Simulation summary

r2SCAN with HSE06 band edges predicts that the Zn_In defect in InMgYS4 (space group Imma) (optimal growth conditions for forming the defect) has a formation energy at the VBM for charge state +1 of 1.12 eV, a formation energy at the VBM for charge state 0 of 1.51 eV and a formation energy at the VBM for charge state -1 of 2.06 eV.

r2SCAN with HSE06 band edges predicts that the F_O defect in Ag6W3O20Te4 (space group C2/c) (at (0.08, 0.12, 0.95), Wyckoff 8f, μ_i from equilibrium with the crystal's decomposition phases) has an energy of defect formation with the Fermi level at the gap centre of 0.95 eV.

r2SCAN with HSE06 band edges predicts that the V_Si defect in NaSi (space group C2/c) (8f site, fractional coordinates 0.06, 0.2, 0.69) has a N_unpaired (q = +2) of 0.00, a N_unpaired (q = +1) of 1, a N_unpaired (q = 0) of 2 and a N_unpaired (q = -1) of 1.

r2SCAN+rVV10 gives SnHgAg2Te2Se2(111) surface (space group Fmm2) (outermost layer half a layer of Te, subsurface Hg) a WF of 5.2 eV.

r2SCAN+rVV10 with HSE06 band edges predicts that the Ta_Hf defect in 1T-HfS2 (remark: further charges may be stable) has an E(+/0) - E_VBM of 1.19 eV and an E_CBM - E(+/0) of 0.67 eV.

r2SCAN with HSE06 band edges predicts that the V_Hg defect in CdHgMg2S4 (space group I-42m) (remark: further charges may be stable) has an E(4+/2+) - E_VBM of 0.08 eV, an E_CBM - E(4+/2+) of 2.50 eV, an E(-/2-) - E_VBM of 1.53 eV and an E_CBM - E(-/2-) of 1.05 eV.

r2SCAN+rVV10 with HSE06 band edges predicts that the Se_i defect in spinel MgY2Se4 has a N_unpaired (q = +2) of 0.00, a N_unpaired (q = +1) of 1 and a N_unpaired (q = 0) of 0.00.

r2SCAN with HSE06 band edges gives Zr on Ti's site in Pb5Zr4TiO15 (space group Cm) (in the growth that favours it most) (remark: further charges may be stable) an energy of defect formation with the Fermi level at the gap centre of 0.01 eV.

r2SCAN on a learned potential's paths gives Ti vacancy hopping in Ga2Ti5C3 (space group R-3m) (path: the easiest) a migration energy ΔE_m of 3.17 eV.

RPA+ on HSE06's orbitals predicts that Cs migration by the vacancy mechanism in CsI (CsCl-type, charge -1) (remark: not checked against measurements) has a migration energy for a nearest-neighbour jump of 4.62 Å of 0.39 eV.

r2SCAN with HSE06 band edges gives Co on Zr's site in Y4Zr3O12 (space group P-1) (site 1a at 0 0 0) (remark: further charges may be stable) an E(-/2-) - E_VBM of 3.14 eV, an E_CBM - E(-/2-) of 2.69 eV, an E(2-/3-) - E_VBM of 5.52 eV and an E_CBM - E(2-/3-) of 0.30 eV.

HSE06 predicts that CuPO3F(011) surface (space group P-1) (outermost layer F, subsurface O, from the bulk band edges) has an electron affinity χ of 4.8 eV.

r2SCAN+U predicts that NiCu2O3(100) surface (space group Pmmn) (outermost layer NiCu2O3, subsurface NiCu2O3) has a surface energy γ of 1.2 J m⁻².

r2SCAN+U+rVV10 gives CrBr2(100) surface (space group C2/m) (outermost layer Br, subsurface Cr) a surface energy γ of 0.2 J m⁻².

HSE06 gives the V_O–Al_Hf complex in monoclinic HfO2 (space group P2_1/c) (remark: shallow levels aren't counted) a highest stable q of 2 e and a most negative stable charge state of -2 e.

r2SCAN+rVV10 with HSE06 band edges gives the V_Te defect in ordered CdTe0.2S0.8 (space group I-4m2) (optimal growth conditions for forming the defect) a formation energy at the VBM for charge state +2 of -0.10 eV, a formation energy at the VBM for charge state +1 of 0.69 eV and a formation energy at the VBM for charge state 0 of 1.13 eV.

r2SCAN+U gives the (001) surface of Cu2Fe2Ge4O13 (space group P21/m) (ending in 2 O over Ge) a Fe magnetic moment (topmost sites, within atomic spheres) of 3.67 μ_B and a Cu magnetic moment (topmost sites, within atomic spheres) of 0.67 μ_B.

r2SCAN+rVV10 gives a randomly substituted solid solution of In3TeSe3 (space group R-3m) an E_form of -0.6 eV/atom.

r2SCAN with HSE06 band edges predicts that the K_Ba defect in orthorhombic BaSiO3 (remark: further charges may be stable) has a zero-phonon line for electron capture in charge state 0 of 4.93 eV, a d_FC (electron capture, initial charge state 0) of 1.40 eV, a mean phonon energy of the q → q − 1 electron-capture transition with q = 0 of 63 meV, a lower limit of the Huang-Rhys parameter for electron capture at q = 0 of 22.2, a configuration-coordinate crossing-point barrier for electron capture by the 0 charge state of 2.22 eV and a free-to-bound emission peak (radiative electron capture, initial q = 0) of 3.53 eV.

r2SCAN gives an isolated W impurity in Zn7Ru9Sb8 (space group Fm-3m) (remark: it replaces Sb; with a chemical potential of -0.47 eV for the replaced atom) a heat of solution with respect to the pure elemental solute of -0.13 eV.

r2SCAN with HSE06 band edges gives Se vacancy in HgBeSe2 (space group Pna21) (site 4a at 0.11 0.15 0.6) an E(2+/0) - E_VBM of 0.73 eV, an E_CBM - E(2+/0) of 1.19 eV, an E(0/2-) - E_VBM of 1.65 eV and an E_CBM - E(0/2-) of 0.27 eV.

r2SCAN gives Al2MnCr2Mo(001) surface (space group P4mm) (outermost layer Al, subsurface Mo) a WF of 3.2 eV.

r2SCAN with HSE06 band edges predicts that the Cl_O defect in MoO3 (space group Pna2_1) (Wyckoff position 4a at (0.25, 0.27, 0.04), chemical potentials most favourable to the defect) (remark: further charges may be stable) has a formation energy at the VBM for charge state +1 of -1.02 eV.

HSE06 predicts that RuCaBa3O6(11-20) surface (space group R-3c) (outermost layer 2 Ba, subsurface 2 O, from the bulk band edges) (remark: The ionisation energy lies outside the usual range, so it may be wrong) has an ionisation energy of 2.5 eV.